r2SCAN meta-GGA predicts that a Zn atom (bonded to 3 O; to 4 O without the defect; 2.22 Å from the defect) at interstitial H (charge -1; as a hydroxyl; nearest metals Zn at 2.2 Å, Zn at 2.4 Å, Zn at 2.5 Å, Zn at 2.5 Å and Zn at 2.6 Å) in amorphous In-Zn oxide (In:Zn = 1:2) (remark: not checked against measurements; a learned potential made the glass; it may ionize in a larger cell; metals trap two of the electrons, and in HSE06 such forms are almost never as stable as charge +1; includes a lasting rearrangement of the glass; without the cell's charged background, about 0.2 eV higher per unit of positive charge; with the core hole its sign may differ) has an initial-state contribution to the Zn 1s binding energy shift from the average over Zn atoms in the defect-free film of 1.06 eV and a Zn 1s binding energy shift without final-state effects, relative to the same atom in the absence of the defect of 0.90 eV. r2SCAN meta-GGA predicts that a Zn atom (bonded to 4 O; 2.63 Å from the defect) at an O vacancy (charge 0; the missing O was bonded to 2 In and 1 Zn; nearest metals In at 2.0 Å, Zn at 2.3 Å, In at 2.6 Å, Zn at 2.6 Å and In at 3.0 Å) in amorphous In-Ga-Zn oxide (In:Ga:Zn = 2:1:3) (remark: not checked against measurements; a learned potential made the glass; it may ionize in a larger cell; with the core hole its sign may differ) has an initial-state contribution to the Zn 1s binding energy shift from the average over Zn atoms in the defect-free film of 0.05 eV and a Zn 1s binding energy shift without final-state effects, relative to the same atom in the absence of the defect of 0.25 eV. r2SCAN meta-GGA gives a Zn atom (bonded to 4 O; 3.66 Å from the defect) at an O vacancy (charge 0; the missing O was bonded to 1 Ga and 3 Zn; nearest metals Ga at 1.5 Å, Zn at 1.6 Å, Zn at 2.7 Å, Zn at 2.8 Å and Zn at 3.1 Å) in a-GaZnO (Ga:Zn = 1:5) (remark: not checked against measurements; a learned potential made the glass; with the core hole its sign may differ) an initial-state contribution to the Zn 1s binding energy shift from the average over Zn atoms in the defect-free film of -0.23 eV and a Zn 1s binding energy shift without final-state effects, relative to the same atom in the absence of the defect of -0.11 eV. r2SCAN meta-GGA gives a Zn atom (bonded to 4 O; 3.36 Å from the defect) at an O vacancy (charge +2; the missing O was bonded to 2 In and 2 Zn; nearest metals Zn at 2.0 Å, In at 2.4 Å, Zn at 2.6 Å, In at 2.9 Å and Zn at 3.3 Å) in a-InZnO (In:Zn = 1:5) (remark: not checked against measurements; a learned potential made the glass; without the cell's charged background, about 0.2 eV higher per unit of positive charge; with the core hole its sign may differ) an initial-state contribution to the Zn 1s binding energy shift from the average over Zn atoms in the defect-free film of 0.07 eV and a Zn 1s binding energy shift without final-state effects, relative to the same atom in the absence of the defect of 0.10 eV.